Calculated properties

inward diffusion of B at the stepped Ir(211) surface (1.4 B atoms/nm², from its most stable site up to 2.15 Å deep to that 2.15 to 4.3 Å deep) was studied in r2SCAN+rVV10 on rescaled rev-vdW-DF2 geometries (remark: not checked against measurements), where its overall barrier (without zero-point energy) equals 2.50 eV.
The ligand transfer F* + CCl4 → Cl* + CFCl3, which hands Cl to a top Zr atom (originally bonded to 5 F and 3 O) on m-ZrO2(-111) fluorinated to 18.0 F per nm² (1.33 nm² surface cell) was studied in r2SCAN+rVV10 (remark: this method missed its lab check on barriers; other bonds change too; the product has a lower form; the saddle may be that of another motion; the starting site has a lower form; the surface is metastable, as it has a lower form), where its overall barrier (largest rise from any state to a later one, desorption included) equals 1.40 eV.
Within r2SCAN+rVV10, the reaction O-Ni(C5H5)* + HCOOH → O-Ni(O2CH)* + CpH (co-reactant's ligand exchange; following O-H* + NiCp2 → O-Ni(C5H5)* + CpH; the grafted Ni is bonded to one O of the surface) on silanol-terminated SiO2(101) in the α-cristobalite structure, αOH = 4.9 OH/nm² (single silanols only) (1.63 nm² surface cell) (remark: this method missed its lab check on barriers; a barrierless path may exist; a higher saddle may lie on the way; a spin crossing wasn't calculated; the path ends above the lowest product, and the step's own rise may be far lower) is found to have an overall barrier (largest rise from any state to a later one, desorption included) of 1.73 eV.
The reaction N-H* + RuCp2 → N-Ru(C5H5)* + CpH (first ligand exchange) on β-Si3N4(0001) with mixed NH2 (6.0 per nm²) and NH (6.0 per nm²) termination (1.50 nm² surface cell) was studied in HSE06-D3(BJ)//r2SCAN+rVV10 (remark: r2SCAN+rVV10 missed its lab check on barriers; the path ends above the lowest product, and the step's own rise may be far lower), where its overall barrier (largest rise from any state to a later one, desorption included) equals 3.34 eV.